First-principles data

At the optB88-vdW//rev-vdW-DF2 level, SiFI on Si-terminated hexagonal MoSi2(10-11) (remark: the same calculation in rev-vdW-DF2 missed its lab check; the surface itself rearranges) shows a formation energy relative to HF(g), SiH4(g), HI(g) and H2(g) of -3.00 eV.

At the DD-r²SCAN level, W on Hf's site next to interstitial H in HfZrO4 [Pc] (an ordered alloy, in its lowest form at each charge) (remark: not checked against measurements) shows a trap level Et − Ev (1+/0) of 4.25 eV, a pressure coefficient of the energy separation from the VBM up to the (+1/0) level of -6 meV/GPa and a pressure dependence of the (+1/0) level depth below EC, d(EC − ET)/dP of 20 meV/GPa.

At the DD-PBE0 level, N_O in a-In2O3 (in place of an O atom that was bonded to four In atoms at 2.06, 2.13, 2.21 and 2.44 Å) (remark: a learned potential made the glass; not checked against measurements, and a related check on crystals missed; one site in one model) shows an O vacancy filling energy relative to ½N2 (q = 0 empty, q = -1 filled, EF at the CBM, negative if exothermic) of 0.88 eV.

At the ωB97X-D3(BJ) level, gaseous GeMe2(NH2)⁻ (singlet, anion of: amidodimethylgermanium) shows a shortest central atom–ligand distance d(Ge–C) of 2.033 Å, a maximum centre-to-ligand Ge–C distance of 2.049 Å, a Ge-N internuclear distance of 1.953 Å, a C–Ge–C interatomic angle of 94 degrees, a smallest ∠(C–Ge–N) of 95 degrees and a max. bond angle C-Ge-N of 98 degrees.

According to r2SCAN, B3-type GaN:Hf with cation-site occupancies of 6.25% Hf and 2.08% compensating vacancies (relaxed lattice parameters and positions (zero stress), one Ga44Hf3N48 SQS, no configurational averaging) (remark: not checked against measurements) has a lattice constant a of 4.529 Å.

At the r²SCAN-D4//ωB97X-D3(BJ) level, the gas-phase dipolar dissociation e⁻ + CaBr → Ca⁺ + Br⁻ + e⁻ (remark: not checked against measurements) shows a thermodynamic threshold (T = 0 K) of 6.48 eV.

According to r²SCAN with HSE06 band edges, a gadolinium-on-silicon substitution (Gd_Si) in zinc-blende GeSi (μi = μi(pure element) for every species) (remark: not converged with the cell's size; the guest's 4f shell is frozen; not checked against measurements) has an E_form (EF at midgap) of 1.81 eV and a preferred defect charge q with the electron chemical potential at mid-gap of -1 e.

At the harmonic transition-state theory on RPBE//rev-vdW-DF2 level, SiF3CH3* → CH3* + SiF3* on Si-terminated C54-TiSi2(111) shows a log10 of the site-normalized backward rate constant in s⁻¹ at unit coverages, 300 °C of -0.3 and a log10 of the reaction probability per gas-surface collision at 300 °C of -21.4.